{"formula": "interstitial H near the interface of SiO2 on GaN(1-100)", "case": "4.6 Å into the amorphous SiO2 from interface 1, bonded to 1 O at charge +1, bonded to 1 Si at charge -1", "xc": "HSE06", "remark": "one site in one model; one charge is only metastable; its depth differs with its charge; this method missed its lab check", "E(+1/-1) − E_V, with E_V of amorphous SiO2 [eV]": 4.62, "energy from the +1/-1 transition level up to the amorphous SiO2 CBM [eV]": 2.85}